Computed values

Task: estimate the PBE result for RhLa2I2 [No. 166].
Answer: minimum plasma frequency over all directions 0.35 eV, intraband plasma frequency maximised over crystal directions 2.47 eV, r.m.s. velocity on the Fermi surface 3.06 10⁵ m/s, ρ × λ 36.9 10⁻¹⁶ Ω m², ρλ along the best axis 24.9 10⁻¹⁶ Ω m² and transport spin polarization (negative if minority spins dominate) 0.0 %

Task: estimate the r²SCAN result for NiCo [No. 166].
Answer: minimum plasma frequency over all directions 6.76 eV, intraband plasma frequency maximised over crystal directions 7.89 eV, r.m.s. velocity on the Fermi surface 4.80 10⁵ m/s, ρ × λ 5.1 10⁻¹⁶ Ω m², ρλ along the best axis 4.4 10⁻¹⁶ Ω m² and (ρλ)_max (worst axis) 7.4 10⁻¹⁶ Ω m²

Task: estimate the r²SCAN result for rock-salt zirconium mononitride.
Answer: minimum plasma frequency over all directions 8.93 eV, intraband plasma frequency maximised over crystal directions 8.93 eV, r.m.s. velocity on the Fermi surface 10.59 10⁵ m/s, ρ × λ 6.7 10⁻¹⁶ Ω m², ρλ along the best axis 6.7 10⁻¹⁶ Ω m² and (ρλ)_max (worst axis) 6.7 10⁻¹⁶ Ω m²

Task: estimate the r²SCAN result for BC8 tin.
Answer: minimum plasma frequency over all directions 2.08 eV, intraband plasma frequency maximised over crystal directions 2.08 eV, r.m.s. velocity on the Fermi surface 5.62 10⁵ m/s, ρ × λ 67.7 10⁻¹⁶ Ω m², ρλ along the best axis 67.7 10⁻¹⁶ Ω m² and (ρλ)_max (worst axis) 67.7 10⁻¹⁶ Ω m²

Task: estimate the r²SCAN result for TbPd6Au [Fm-3m].
Answer: minimum plasma frequency over all directions 4.67 eV, intraband plasma frequency maximised over crystal directions 4.67 eV, r.m.s. velocity on the Fermi surface 4.63 10⁵ m/s, ρ × λ 12.6 10⁻¹⁶ Ω m², ρλ along the best axis 12.6 10⁻¹⁶ Ω m² and (ρλ)_max (worst axis) 12.6 10⁻¹⁶ Ω m²

Task: estimate the r²SCAN result for Th4Mn2Sb3N4 [No. 139].
Answer: minimum plasma frequency over all directions 0.12 eV, intraband plasma frequency maximised over crystal directions 3.15 eV, r.m.s. velocity on the Fermi surface 5.91 10⁵ m/s, ρ × λ 48.2 10⁻¹⁶ Ω m², ρλ along the best axis 32.2 10⁻¹⁶ Ω m² and transport spin polarization (negative if minority spins dominate) 0.0 %

Task: estimate the r²SCAN result for Co4Cu3NaO12 [No. 204].
Answer: minimum plasma frequency over all directions 1.60 eV, intraband plasma frequency maximised over crystal directions 1.60 eV, r.m.s. velocity on the Fermi surface 1.24 10⁵ m/s, ρ × λ 26.8 10⁻¹⁶ Ω m², ρλ along the best axis 26.8 10⁻¹⁶ Ω m² and (ρλ)_max (worst axis) 26.8 10⁻¹⁶ Ω m²

Task: estimate the PBE result for Ti3ScS6 [No. 1].
Answer: minimum plasma frequency over all directions 0.88 eV, intraband plasma frequency maximised over crystal directions 2.79 eV, r.m.s. velocity on the Fermi surface 2.50 10⁵ m/s, ρ × λ 24.2 10⁻¹⁶ Ω m², ρλ along the best axis 16.6 10⁻¹⁶ Ω m² and (ρλ)_max (worst axis) 160.8 10⁻¹⁶ Ω m²

Task: estimate the r²SCAN result for PtThAsN [No. 129].
Answer: minimum plasma frequency over all directions 0.94 eV, intraband plasma frequency maximised over crystal directions 4.84 eV, r.m.s. velocity on the Fermi surface 5.48 10⁵ m/s, ρ × λ 17.2 10⁻¹⁶ Ω m², ρλ along the best axis 11.7 10⁻¹⁶ Ω m² and (ρλ)_max (worst axis) 274.2 10⁻¹⁶ Ω m²

Q: What does r²SCAN give for Mn3K2P3 [No. 44]?
A: The minimum plasma frequency over all directions is 0.37 eV, the intraband plasma frequency maximised over crystal directions is 2.13 eV, the r.m.s. velocity on the Fermi surface is 3.43 10⁵ m/s, the ρ × λ is 62.8 10⁻¹⁶ Ω m², the ρλ along the best axis is 41.7 10⁻¹⁶ Ω m² and the transport spin polarization (negative if minority spins dominate) is 98 %.

Task: estimate the r²SCAN result for δ-dinickel silicide.
Answer: minimum plasma frequency over all directions 4.16 eV, intraband plasma frequency maximised over crystal directions 4.50 eV, r.m.s. velocity on the Fermi surface 3.97 10⁵ m/s, ρ × λ 11.6 10⁻¹⁶ Ω m², ρλ along the best axis 10.5 10⁻¹⁶ Ω m² and (ρλ)_max (worst axis) 12.9 10⁻¹⁶ Ω m²

Q: What does r²SCAN give for IrOs2Hf3Ge3 [No. 46]?
A: The minimum plasma frequency over all directions is 1.45 eV, the intraband plasma frequency maximised over crystal directions is 3.81 eV, the r.m.s. velocity on the Fermi surface is 3.80 10⁵ m/s, the ρ × λ is 32.0 10⁻¹⁶ Ω m², the ρλ along the best axis is 15.0 10⁻¹⁶ Ω m² and the (ρλ)_max (worst axis) is 74.8 10⁻¹⁶ Ω m².